Calculated properties

According to PBE+D3(BJ), a neutral Va_S center (site 2 of 2) in trigonal Pt₃S₂Se₄ in P3m1 (periodic cell with 36 atoms) has a near-Fermi-level density of states (DOS, window half-width ≈ 0.4 eV) of 0.265 states/eV per atom.

At the PBE+D3(BJ) level, a (010)-oriented surface of orthorhombic BeS₂TeZn₂ in Imm2 (d_slab = 7.8 Å) shows a valence band maximum below the vacuum level of 4.8 eV.